Simulation summary

## Nb2Co3Al in P4/mmm, #123
RPA@PBEsol results
remark: doubtful: it includes the strain energy of another functional's geometry
ΔH_f: -0.18 eV per atom

## CaLi in Pm-3m
HSE06 results
DOS within ~0.2 eV of E_F: 0.666 states/eV per atom
mean Fermi velocity ⟨v_F⟩: 7.554 10⁵ m/s
polycrystalline shear modulus in the Voigt-Reuss-Hill approximation: 8.17 GPa
Young's modulus E in the Hill approximation: 21.00 GPa
stiffness matrix element C11: 23.54 GPa
stiffness matrix element C12: 12.69 GPa

## Fe13Ge3 in Pm-3m, #221, -3% axial strain in the [111] direction
HSE06 results
remark: doubtful
strain energy per atom: 8.677 meV/atom
σ (uniaxial, tension positive): -7.163 GPa

## K4Pt2Te3Se in Cm, +1.6% biaxial strain in the (100) plane, other dimensions held
AM05 results
remark: doubtful
effective mass of electrons: 0.41 m₀

## Fe2CoMn3 in P2/m, #10
PBEsol results
average volume per atom: 10.2 Å³/atom

## Al2SSeTe in P1, #1, P1-ordered, unlike-pair fraction 62%
LDA results
remark: doubtful: it includes the strain energy of another functional's geometry
configurational energy (Cm ordering taken as zero): -11.48 meV/atom

## PdNi2CoIn2 in Cmmm, #65
MS0 results
DOS within ~0.2 eV of E_F: 0.576 states/eV per atom
spin polarisation near the Fermi level: -18.49 %
maximum local spin moment: 2.404 Bohr magnetons

## W5Ir in Cmmm, #65
PBEsol results
DOS within ~0.2 eV of E_F: 1.001 states/eV per atom
polycrystalline shear modulus in the Voigt-Reuss-Hill approximation: 105.5 GPa
Young's modulus E in the Hill approximation: 285.6 GPa
VRH Poisson's ratio: 0.354
polycrystalline longitudinal sound velocity: 4.848 km s⁻¹
transverse wave speed c_T in a polycrystalline solid: 2.304 km s⁻¹

## Pt5Zn3 in Cmmm, +2% uniaxial strain along [001], other dimensions held
MACE-MPA-0 (machine-learned potential) results
strain energy per atom: 4.495 meV/atom
σ (uniaxial, tension positive): 4.755 GPa

## Y2FeC2 in C2/m, #12
PBEsol results
DOS within ~0.2 eV of E_F: 0.605 states/eV per atom
spin polarisation near the Fermi level: 10.41 %
maximum local spin moment: 0.650 Bohr magnetons

## Ni6SiSb in P4/mmm, #123
HSE06 results
theoretical energy band gap: 0.00 eV

## MgZr3Ir2NiGa2 in Amm2, #38
SevenNet-0 (machine-learned potential) results
polycrystalline shear modulus in the Voigt-Reuss-Hill approximation: 21.49 GPa
Young's modulus E in the Hill approximation: 60.83 GPa
VRH Poisson's ratio: 0.415
polycrystalline longitudinal sound velocity: 3.997 km s⁻¹
transverse wave speed c_T in a polycrystalline solid: 1.520 km s⁻¹
Debye temperature from elastic constants: 197.9 K

## Fe5Zn in Cmmm, #65
PBEsol results
minimum optical phonon frequency ω_min at the Γ point (imaginary modes negative): 91.62 1/cm

## stibnite Sb2S3, strained +0.75% in shear between [001] and [010]
HSE06+D3 results
theoretical energy band gap: 1.86 eV
measured: unstrained Sb2S3 (Pnma): band gap = 1.78 eV (298 K, direct)

## ordered Mg0.5Zn0.5O in P3m1, #156, -3% axial strain in the [11-20] direction
PET-OMAD-S (machine-learned potential) results
strain energy per atom: 4.125 meV/atom
σ (uniaxial, tension positive): -3.790 GPa

## In4NSb3 in R3m, #160, at 4.5 GPa
GAM results
DOS within ~0.2 eV of E_F: 0.178 states/eV per atom

## KHg4Bi3 in P4/mmm, -3% biaxial strain in the (001) plane
PBEsol results
theoretical energy band gap: 0.00 eV

## Mn2Ir2Co2GaSi in P-4m2
MS-B86bl results
remark: doubtful: it includes the strain energy of another functional's geometry
ΔH_f: -0.51 eV per atom

## Pb4Sn3S7 in Imm2
PBEsol results
ΔH_f: -0.52 eV per atom

## In6As5Sb in P3m1
GFN1-xTB (tight binding) results
remark: without LO-TO splitting
ω_max(Γ): 238 1/cm

## Ta5W4Ru in P4/mmm, #123
r2SCAN results
average volume per atom: 16.6 Å³/atom

## ZnS2C2Se6F6 in R-3, #148
rev-vdW-DF2 results
DOS within ~0.4 eV of E_F: 0.126 states/eV per atom

## Mo4IrRhNi2 in P4/mmm, #123
HSEsol results
theoretical energy band gap: 0.00 eV

## MgTi3Ru4 in R-3m, #166, biaxial ε_∥ = +1%, (0001) plane
r2SCAN+SOC results
DOS within ~0.2 eV of E_F: 0.621 states/eV per atom
strain energy per atom: 2.528 meV/atom
direction-averaged in-plane stress σ_ip (positive for tension): 2.916 GPa